Crystal & Symmetry & System & Functional & Remark & Result \\
\hline
RuAg2 & Fm-3m & - & DFT (PBEsol) & doubtful & average v_F 2.392 10⁵ m/s \\
Sc2InN3 & P-3m1 & - & revPBE & - & conduction-band effective mass 0.52 m_e \\
TiPd2Zn & P4/mmm & +3% biaxial strain in the (001) plane & PET-OMAD-S (machine-learned potential) & - & V/N 15.1 Å3/atom \\
TaNbSb2 & Imm2 & - & SevenNet-0+D3(BJ) (machine-learned potential) & doubtful: it relaxed to a cell whose proportions differ from the given one's by over 8% & frequency of the lowest Γ-point optical mode (negative values denote imaginary frequencies) 74.11 cm⁻¹ \\
IrPdCo2Ge4 & Pm & - & PET-OMat-S (machine-learned potential) & - & G_VRH 55.28 GPa; E_Hill 147.0 GPa; ν_H 0.329; polycrystalline longitudinal sound velocity 4.699 km/s; transverse sound velocity v_t of the polycrystalline aggregate 2.371 km/s; elastic Debye temperature θ_D 321.4 K \\
TiW & Pm-3m & +2.4% uniaxial strain along [111] & EAM (force field) & without LO-TO splitting & highest optical phonon frequency at Γ 257 cm⁻¹ \\
Cu3HgC & Pm-3m & +1.2% biaxial strain in the (001) plane & DFT (PBE) & - & V/N 13.1 Å3/atom \\
orthorhombic BaTiO3 & - & +3% uniaxial strain along [010] & SCAN & - & energy relative to the unstrained structure 7.032 meV/atom; applied uniaxial stress (σ > 0 for tension) 5.371 GPa \\